DFT results

Formula  Symmetry  System  Functional  Resistivity at 300 K [μΩ cm]  experiment
MoCuPt  I4mm  -  r²SCAN  16.3  -
TaPt  P4/nmm  -  r²SCAN  14.3  -
AlHf4AsN2  P-6m2, hexagonal  -  r²SCAN  37.6  -
ScZrGa  P4/nmm  -  r²SCAN  49.4  -
BaAu2Cu3  P6/mmm  -  r²SCAN  17.1  -
NiSi2  Fm-3m, cubic  (001) in-plane biaxial strain of -1%  r²SCAN  11.4  unstrained NiSi2 (Fm-3m): resistivity = 50 μΩ cm (approximate)
V6N2O  P-31m  -  r²SCAN  31.1  -
AuTi4C2Sb  P-6m2, hexagonal  -  r²SCAN  35.0  -
WNbGe  P-62m, hexagonal  -  GGA-PBEsol  78.1  -
Li2Hf  P6/mmm, hexagonal  -  GGA-PBEsol  34.4  -
CrB-type VB  -  -  GGA-PBEsol  9.0  resistivity = 35 μΩ cm (approximate)
BaCu3  R-3m  on the lattice of BaPt3  GGA-PBEsol  22.9  -